First-principles data

Q: What does mBJ give for CaWO₄ (P2/c, #13)?
A: The calculated smallest direct gap is 4.644 eV.

Q: What does DD-PBE0 give for AlSb (F4̄3m, #216)?
A: The calculated smallest direct gap is 2.016 eV.
In experiments on AlSb (F-43m), the smallest direct gap is 2.22 eV (300 K).

Task: estimate the r2SCAN result for NaMg4Sb3 (R-3m).
Answer: calculated smallest direct gap 1.310 eV

Task: estimate the r2SCAN+rVV10 result for K2AlO2F (P-3m1) (on the lattice of K2RhO2F).
Answer: calculated smallest direct gap 4.224 eV

Q: What does HSE06+D3(BJ) give for ZrSnPtS₆ (P3m1, #156) (+1.5% shear strain between [11-20] and [1-100])?
A: The calculated smallest direct gap is 1.857 eV, the energy relative to the unstrained cell is 0.941 meV/atom and the shear stress is 0.999 GPa.

Task: estimate the HSE06+D3(BJ) result for ZnCdAl₂Br₈ (P1, #1).
Answer: calculated smallest direct gap 3.907 eV, shear modulus (Hill average) 7.71 GPa, Young's modulus (Hill average) 19.04 GPa and Poisson's ratio (Hill average) 0.235

Q: What does HSE06 give for BeCd₃Se₂Te₂ (Cmm2, #35)?
A: The calculated smallest direct gap is 1.768 eV.

Q: What does PBEsol give for MgSiO₃ (R3c, #161)?
A: The calculated smallest direct gap is 5.486 eV.
Experiment gives MgSiO3 (enstatite, Pbca) a band gap of 8.8 eV (300 K, normal-incidence specular reflectance).

Task: estimate the r2SCAN+rVV10 result for ScMoN₃ (Ama2, #40) (+1.5% biaxial strain in the (100) plane).
Answer: calculated smallest direct gap 1.548 eV

Task: estimate the PBEsol result for NiAs-type BaO (P63/mmc) (+2% biaxial strain in the (10-10) plane).
Answer: calculated smallest direct gap 2.450 eV
In experiments on unstrained BaO (NaCl type, Fm-3m), the smallest direct gap is 3.98 eV (single crystal, 2 K, direct gap at X point).

Task: estimate the LAK result for orthorhombic YAlO₃.
Answer: calculated smallest direct gap 6.434 eV

Q: What does r2SCAN give for chalcopyrite CdSiAs₂ (+2% biaxial strain in the (100) plane)?
A: The calculated smallest direct gap is 0.968 eV.
In the lab, unstrained CdSiAs2 (chalcopyrite, I-42d) shows a band gap of 1.55 eV.

Task: estimate the HSE06 result for SrH₂CdO₂Cl₂ (P3m1, #156).
Answer: calculated smallest direct gap 4.750 eV

Q: What does HSE06 give for Al₄NPAs₂ (Pm, #6)?
A: The calculated smallest direct gap is 0.415 eV and the hole mass (harmonic mean over directions) is 0.394 m_e.

Task: estimate the revM06 result for K2PtP2 (Cmcm).
Answer: calculated smallest direct gap 3.007 eV

Task: estimate the r2SCAN result for AgBSe₂ (Cc, #9) (at 8 GPa).
Answer: calculated smallest direct gap 0.482 eV

Q: What does HSE06 give for Ba₂Lu₂O₅ (P4/mmm, #123) (at 12 GPa)?
A: The calculated smallest direct gap is 3.619 eV.

Q: What does r2SCAN+rVV10 give for BeZn₄S₄Te (R3m, #160)?
A: The calculated smallest direct gap is 0.815 eV.

Q: What does HSE06 give for Ba₂Lu₂AgAuSe₂Te₄ (Amm2, #38)?
A: The calculated smallest direct gap is 1.829 eV.

Task: estimate the mTASK result for AgLiSn₂Br₆ (R3, #146) (on the lattice of NaLiSn2Br6).
Answer: calculated smallest direct gap 4.246 eV

Task: estimate the rSCAN result for vacancy-ordered double perovskite Rb2SnBr6 (Fm-3m) (+2.25% biaxial strain in the (001) plane).
Answer: calculated smallest direct gap 1.611 eV

Q: What does HSE06 give for HfSeH2 (R3m) (-2.25% biaxial strain in the (0001) plane)?
A: The calculated smallest direct gap is 1.265 eV, the energy relative to the unstrained cell is 11.98 meV/atom and the mean in-plane stress, positive in tension is -7.470 GPa.

Q: What does HSE06 give for LuNbO4 (I41/amd) (at 6 GPa)?
A: The calculated smallest direct gap is 5.647 eV.

Q: What does HSE06 give for HfZrO₄ (P4̄m2, #115) (at 10 GPa)?
A: The calculated smallest direct gap is 5.867 eV.